Q: What does r²SCAN+rVV10 give for the reaction Si-O + H2O → Si-OH + H-O of one molecule with one Si-O bond in organosilicate glass (SiCOH) with one methyl group to each Si (modelled as Si22C22O33H66) (at one 1.63 Å bond picked as typical, with the attacked Si bonded to 3 O and 1 C, and the leaving O to 2 Si at an angle of 148° to the bond) (remark: barely checked against measurements; the glass is a bond-switching model; probably about 0.2 eV too low, to judge by coupled cluster on molecules)?
A: The transition-state energy (relative to the free gas and the empty glass) is 1.42 eV and the activation barrier (from the molecule's lowest state beside the bond) is 1.72 eV.

Task: estimate the PBE0-D3(BJ) on r²SCAN+rVV10 geometries result for the reaction Si-C + HF → Si-F + H-C of one molecule with one Si-C bond in hydrogen-free a-SiOC containing 9 at.% carbon (Si42C10O64 cell) (local environment of one typical 1.89 Å bond: 2 O and 2 C around the attacked Si, 4 Si around the leaving C, whose remaining bonds make 82°, 112° and 120° with that bond) (remark: not checked against measurements; the glass is a bond-switching model).
Answer: energy of the molecule beside the bond before it reacts (relative to the free gas and the empty glass) -0.27 eV

Q: What does r²SCAN+rVV10 give for a loss peak (mostly the antisymmetric C-H stretch of CH3 bonded to N) in the infrared difference spectrum (after less before, reacting groups only, field normal to the surface, 20 cm-1 line width) of the step O-Hf(C5H5)(NMe2)2* → O-HfH(C5H5)(NMe2)* + MeN=CH2 (earlier: HfCp(NMe2)3 binds at O-H and loses NMe2 as HNMe2) on α-cristobalite SiO2(101) with a single-silanol density of 4.9 nm⁻² (cell area 1.6 nm²) (remark: not checked against measurements; the product may have lower forms)?
A: The infrared intensity lost (per cell, as that of one line of the same height) is 42 km/mol.

Q: What does HSE06 give for the Al-S pair (Al(Si)–S(Si)) in Si (charge 0, spin 1/2, about Cs symmetry, nucleus: Al with 3 Si at 2.41 to 2.42 Å and 1 S at 2.43 Å, part of the defect, 4.07 Å from the atom with the most spin)?
A: The quadrupole coupling eQVzz/h of ²⁷Al is 18.3 MHz, the field-gradient asymmetry η is 0.06, the net spin on the atom (in its Voronoi cell) is 0.014 electrons and the net p spin on the atom (in its PAW sphere) is 0.002 electrons.